Calculated properties

Within revPBE+D3(BJ), O substituting for N (site 6 of 6) in GaAlN2 [Pm] (1 in 12) is found to have a calculated largest spacing between adjacent energy levels near the Fermi level of 1.768 eV and a calculated energy gap between occupied and unoccupied states of 0.000 eV.
ordered In0.4Ga0.2Al0.4P [R3m, No. 160] was studied in PBE+D3(BJ), where its calculated largest spacing between adjacent energy levels near the Fermi level equals 1.224 eV and its calculated energy gap between occupied and unoccupied states equals 1.224 eV.
Within DFT-PBEsol, substitutional Sb on the Mg site in ordered Mg0.5Zn0.5SiO3 [R3, No. 146] (site fraction 1/4) is found to have a calculated largest spacing between adjacent energy levels near the Fermi level of 2.747 eV and a calculated energy gap between occupied and unoccupied states of 0.000 eV.
Lu2NbVO8 [I-4] was studied in hybrid DFT (HSE06), where its calculated largest spacing between adjacent energy levels near the Fermi level equals 4.327 eV and its calculated energy gap between occupied and unoccupied states equals 4.327 eV.
F substituting for O in α-LiAlO2 [R-3m] (under -0.75% of biaxial strain in the (0001) plane ({111} on the underlying cubic axes), 1 in 14) was studied in PBEsol+D3(BJ), where its calculated largest spacing between adjacent energy levels near the Fermi level equals 4.835 eV and its calculated energy gap between occupied and unoccupied states equals 0.000 eV.
Within HSE06@PBE, a neutral missing B atom (site 2 of 2) in ordered In0.5Ga0.5BN2 [I-4, No. 82] (32-atom host supercell) is found to have a calculated largest spacing between adjacent energy levels near the Fermi level of 1.476 eV, a calculated energy gap between occupied and unoccupied states of 1.254 eV, a total magnetic moment per cell of 3 μ_B and a max. atomic spin moment ms of 0.226 μ_B.
Within DFT-PBE, S substituting for F in alpha-quartz BeF2 [P3121] (1 in 18) is found to have a calculated largest spacing between adjacent energy levels near the Fermi level of 4.448 eV and a calculated energy gap between occupied and unoccupied states of 0.919 eV.
Within HSE06@PBE, a neutral Ag antisite on the Au site (site 1 of 2) in LiAgAu2I8 [P-1, No. 2] (24-atom host supercell) is found to have a calculated largest spacing between adjacent energy levels near the Fermi level of 2.226 eV and a calculated energy gap between occupied and unoccupied states of 0.532 eV.